Calculated properties

crystal, case, functional, remark, "Mo 3d5/2 core-level binding energy (CLBE, Fermi-level reference, aligned to one measured peak) [eV]", molybdenum 3d5/2 core-electron binding energy shift (ΔCEBE) from the same level in the substrate [eV]
pristine Mo(110), "surface Mo atom (bonded to 10 Mo, and to O of the adsorbate; 0.2 Å above the adsorbate-free surface's top heavy atom; one of 2 alike) beside intact adsorbed Ti(OMe)4, surface coverage 0.89 nm⁻²", PBEsol ΔSCF on r2SCAN+rVV10 geometries, "its lab check passed, but had no case like this", 227.94, 0.05